Computed values

WO2F4³⁻ (aq), distorted octahedral, doublet by ωB97M-V/SMD//B3LYP-D4 with no outer waters -> minimum tungsten–fluorine Wiberg bond index 0.35, WBI_max(W–F) 0.46, smallest W–O Wiberg index among the oxo groups 1.36, largest W=O Wiberg bond index 1.37